{"formula": "underdense amorphous InGaZnO4 of density 5.53 g/cm³", "case": "O atom (bonded to 1 In and 2 Ga at 1.83 to 2.23 Å), defect-free, quenched sample 8", "xc": "LAK on r2SCAN geometries", "remark": "such values missed their lab check; a learned potential made the glass", "¹⁷O QCC (C_Q) [MHz]": 5.20}
{"formula": "the gas-phase dissociative electron attachment e⁻ + Bi(SH)2 → Bi(SH) + SH⁻", "xc": "PBE0-D3(BJ)//ωB97X-D3(BJ)", "remark": "not checked against measurements", "0 K thermochemical threshold energy [eV]": -0.15}
{"formula": "Co–Re pair (neutral atoms, isolated)", "case": "lowest electronic state found, relative to the separate atoms", "xc": "scalar-relativistic PBE0", "remark": "not checked against measurements", "energy relative to the separated atoms at R = 0.3 Å [eV]": 11003.6, "energy relative to the separated atoms at R = 0.35 Å [eV]": 7262.3, "energy relative to the separated atoms at R = 0.4 Å [eV]": 4895.9, "energy relative to the separated atoms at R = 0.45 Å [eV]": 3411.1, "energy relative to the separated atoms at R = 0.5 Å [eV]": 2443.4, "energy relative to the separated atoms at R = 0.6 Å [eV]": 1310.3}
{"formula": "4H-SiC", "case": "O(i), in the lowest form on its migration path", "xc": "DD-r2SCAN", "remark": "not checked against measurements", "relaxation volume (charge state -2, electron reservoir at the VBM) [Å3]": 10.2, "relaxation volume for q = -2, EF at the CBM [Å3]": 9.2}
{"formula": "gas-phase dissociative ionization e⁻ + SiCpH3 → SiCpH2⁺ + H + 2 e⁻", "xc": "r2SCAN-D4//ωB97X-D3(BJ)", "remark": "not checked against measurements", "0 K thermochemical threshold energy [eV]": 9.85}
{"formula": "gaseous Co(OMe)", "case": "name: methoxocobalt", "xc": "ωB97M-V//ωB97X-D3(BJ)", "remark": "a ground state's spin is unsure; spin-contaminated", "change in electronic energy from triplet to quintet [eV]": 0.31}
{"formula": "reaction Ir(EtCp)(cod)* → Ir(cyclo[CCH2CH2CHCHCH2CH2CH])(EtCp)* + H* on Ir(111) precovered with 0.6 (EtCp) per nm²", "case": "1.61 nm² cell, cod: 1,5-cyclooctadiene", "xc": "harmonic transition-state theory on r2SCAN+rVV10//rev-vdW-DF2", "remark": "the same calculation in rev-vdW-DF2 missed its lab check on clean surfaces' barriers; any barrier to entering the layer is left out; may be too fast, as any rise to the separated fragments isn't counted", "log10 of the reactive sticking coefficient at 300 °C, neglecting site blocking by the layer": 0.0}
{"formula": "gaseous TaOI2⁻", "case": "anion of: diiodooxotantalum", "xc": "ωB97M-V//ωB97X-D3(BJ)", "remark": "a ground state's spin is unsure", "spin degeneracy of the electronic ground state": 3}